Crystal & Space group & Case & Functional & Remark & Volume [Å³ per atom] \\
\hline
Sn$_{3}$S$_{5}$Te & P31m & - & rVV10 & - & 25.4 \\
La$_{2}$ScInN & P4/mmm & - & HISS & - & 24.4 \\
Cu$_{2}$Ge$_{3}$O$_{8}$ & C2/m & - & SOGGA & not the ground state & 10.3 \\
GaRhF6 & R-3 & - & r²SCAN0 & - & 11.5 \\
SrMgZnGa$_{2}$ & I$\bar{4}$m2 & - & optB88-vdW & - & 22.1 \\
α-ThSi2-type LaGe2 & I41/amd & +1% uniaxial strain along [001] & HSE06 & - & 24.0 \\
RhNiCu$_{2}$ & Fm$\bar{3}$m & - & PBEsol & - & 11.8 \\
Al$_{3}$PAsSb & P3m1 & - & PBEsol & - & 24.1 \\